DFT results

r²SCAN predicts that the 197Au Mössbauer parameters of AuCuCa2As2 (P-6m2, hexagonal) has a QS(Au) of 5.31 mm/s, a principal component of the electric field gradient at the gold site of 50.1 ×10²¹ V/m² and an EFG asymmetry parameter η at the Au site of 0.00.